Simulation summary

compound & case & method & remark & result \\
\hline
interstitial copper near the interface between amorphous Al$_2$O$_3$ and the underlying amorphous InGa$_3$Zn$_2$O$_8$ & 1.0 Å into the amorphous InGa3Zn2O8 from interface 2, bonded to 4 O at charge +3, bonded to 2 O at charge +1 & DFT-HSE06 & one site in one model; the defect moves or rebonds away from this site; this method missed its lab check & A$_{iso}$(63Cu) of the atom with the highest spin population, q = +2 -398.3 MHz \\
bare monoclinic HfO$_2$(-111) slab & one impact of a neutral 25 eV O atom, incident along the normal, aimed at a point 0.1 Å from the highest Hf atom, on a line that passes 1.69 Å from O at the top and 0.10 Å from Hf 0.9 Å below the top, slab at 0 K, at the moment of the greatest force on the projectile & r2SCAN+rVV10 on r2SCAN geometries & not checked against measurements; one trajectory, not a mean & E$_{pot}$ − E$_{pot}$(slab at rest, projectile at ∞) 22.38 eV \\